DFT results

1. Ge4Te3S in P2/c, holes: HSE06 + SOC thermopower S with 1e+18 carriers/cm³ at 300 K 326 uV/K, thermopower S with 1e+19 carriers/cm³ at 300 K 161 uV/K, thermopower S with 1e+20 carriers/cm³ at 300 K 111 uV/K, thermopower S with 1e+21 carriers/cm³ at 300 K 39 uV/K
2. Ca5MgTe6 in C2/m, #12: r2SCAN+rVV10 rms displacement of Te along the a axis at 298 K 0.102 Å, rms displacement u_rms of Te along [010] at T = 298 K 0.101 Å, rms displacement of Te along c at 298 K 0.102 Å
3. NaBaZrF7 in Pnma, #62, evaluated at temperature T = 300 K: r2SCAN meta-GGA lattice thermal conductivity along the a axis within a single 100 nm grain 1.1 W/m-K, single-grain lattice thermal conductivity κl (b axis, 100 nm grain) 1.6 W/m-K, phonon thermal conductivity in the c direction inside one 100 nm grain 0.87 W/m-K
4. ordered CdGeAs1.5P0.5 in C2, #5: r2SCAN+rVV10 and r2SCAN (remark: signs depend on the cell's orientation) piezoelectric coefficient e34 -0.01 C/m², piezoelectric coefficient e36 -0.11 C/m²
5. Cu2MgSiSe3S in Cm, #8: r2SCAN meta-GGA (remark: signs depend on the cell's orientation) 42 component of the linear electro-optic tensor r -1.22 pm/V, 51 component of the linear electro-optic tensor r 1.15 pm/V, 23 component of the linear electro-optic tensor r -0.74 pm/V, 13 component of the linear electro-optic tensor r 0.66 pm/V, 33 component of the linear electro-optic tensor r -0.35 pm/V, 62 component of the linear electro-optic tensor r 0.14 pm/V
6. GeSi2S6 in C2/c, #15: r2SCAN meta-GGA cV(298 K) 0.585 J/(g K)
7. La6Mg23C in Fm-3m, #225: r2SCAN meta-GGA superconducting pairing gap 0.24 meV, relative spread of SC gap values 38 %, London length λL 140 nm, coherence length in the superconducting state 100 nm, Sommerfeld constant γ including the electron-phonon factor (1 + λ) 100 mJ/(K² mol of formula units), total density of states at EF (spin up + spin down) 0.91 per eV per atom
8. IrSbS in Pca21, #29: r2SCAN meta-GGA (remark: signs depend on the cell's orientation) linear electrooptic coefficient r23 (ionic term) 0.11 pm/V, linear electrooptic coefficient r42 (ionic term) -0.05 pm/V, linear electrooptic coefficient r51 (ionic term) 0.01 pm/V, linear electrooptic coefficient r13 (ionic term) 0.00 pm/V, linear electrooptic coefficient r33 (ionic term) 0.05 pm/V
9. distorted infinite-layer CaFeO2: r2SCAN+U thermal pressure coefficient along the a axis at 300 K 3.8 MPa/K, thermal pressure coefficient along the b axis at 300 K 3.8 MPa/K, thermal pressure slope ∂Pth/∂T along c at 300 K 2.0 MPa/K
10. Ba3Sn2 in P43212, #96, mobile electrons: HSE06 + SOC thermopower S with 1e+18 carriers/cm³ at 900 K -166 uV/K, thermopower S with 1e+19 carriers/cm³ at 900 K -316 uV/K, thermopower S with 1e+20 carriers/cm³ at 900 K -311 uV/K, thermopower S with 1e+21 carriers/cm³ at 900 K -132 uV/K
11. h-BN in P63/mmc: r2SCAN+rVV10 thermal pressure coefficient along the a axis at 300 K -2.8 MPa/K, thermal pressure coefficient along the b axis at 300 K -2.8 MPa/K, thermal pressure slope ∂Pth/∂T along c at 300 K 1.2 MPa/K
12. TmAu3Al7 in R-3c: r2SCAN meta-GGA highest phonon energy ħω_max 46 meV
13. SrMgSi in Pnma, electrons: r2SCAN + SOC (remark: The undoped crystal's own electrons and holes change the coefficient by 10 μV/K or more up to 10¹⁸ per cm³ at 300 K, up to 10¹⁹ at 600 K and up to 10²⁰ at 900 K, and the second set's often at heavier doping and lower temperature too. Those values hang on the gap, and on giving electrons and holes the same relaxation time. r2SCAN usually makes a gap too narrow. HSE06 gives these bands a gap of 0.35 eV) peak thermoelectric power factor per relaxation time at 300 K 13 ×10¹⁰ W/(m K² s), peak thermoelectric power factor per relaxation time at 600 K 40 ×10¹⁰ W/(m K² s), peak thermoelectric power factor per relaxation time at 900 K 67 ×10¹⁰ W/(m K² s)
14. C10H10LiNO3 in C2, #5, mobile electrons: HSE06 + SOC thermopower S with 1e+18 carriers/cm³ at 300 K -728 uV/K, thermopower S with 1e+19 carriers/cm³ at 300 K -530 uV/K, thermopower S with 1e+20 carriers/cm³ at 300 K -330 uV/K, thermopower S with 1e+21 carriers/cm³ at 300 K -121 uV/K
15. ordered Mg0.5Hg0.5S in Pmc21, #26: r2SCAN meta-GGA stiffness coefficient c11 84.0 GPa, stiffness coefficient c12 49.1 GPa, stiffness coefficient c13 43.2 GPa, stiffness coefficient c22 79.9 GPa, stiffness coefficient c23 42.3 GPa, stiffness coefficient c33 95.9 GPa
16. inverse perovskite Sm3InN: r2SCAN meta-GGA Sm phonon band center 104 1/cm, In phonon band center 97 1/cm, N phonon band center 378 1/cm